Compound; Symmetry; Theory; Remark; Magnetic moment [μB/atom]
Li2PoO3; C2/m; DFT (r2SCAN); -; 0.00
CdBr2F8; P4/mcc; r²SCAN+rVV10; -; 0.00
RbNa2B3O6; Cc; DFT (r2SCAN); -; 0.00
Mg3In; I4/mmm; DFT (r2SCAN); -; 0.00
monoclinic Sm2SiO4Te; -; DFT (r2SCAN); 4f moments left out; 0.00
CaHBr; P4/nmm; r²SCAN+rVV10; -; 0.00
Mn2Pd4As; I4/mmm; DFT (r2SCAN); -; 0.00
Na2MgSi; P63/mmc; DFT (r2SCAN); -; 0.00
Pd2As; Fm-3m; DFT (r2SCAN); -; 0.00
K2PdTe2; Immm; r²SCAN+rVV10; -; 0.00
InPb2Sn2; I4/mmm; DFT (LDA); -; 0.00
wurtz-stannite Cu2CdSiS4; -; DFT (r2SCAN); -; 0.00
Be2Ga2O5; P21; DFT (r2SCAN); -; 0.00
Li2Ca2Se3; R-3m; HSE06+D3; -; 0.00
NbNi2Ir; Pmmn; DFT (r2SCAN); -; 0.00
CaYRu4Si4; P4/mmm; DFT (r2SCAN); -; 0.00
Sr3MoN4; R3c; DFT (r2SCAN); -; 0.00
RbZn2As2H; P3m1; DFT (r2SCAN); -; 0.00
cubic double perovskite Sr2AlNbO6; -; DFT (r2SCAN); -; 0.00
NaSn2Br5; C2/c; r²SCAN+rVV10; -; 0.00
LiCuF4; I4/mcm; DFT (r2SCAN); -; 0.00
Na3V5O14; P31m; DFT (r2SCAN); -; 0.00
Hg3(AsO4)2; P21/c; r²SCAN+rVV10; -; 0.00
HgVO3; P-1; r²SCAN+D4; -; 0.00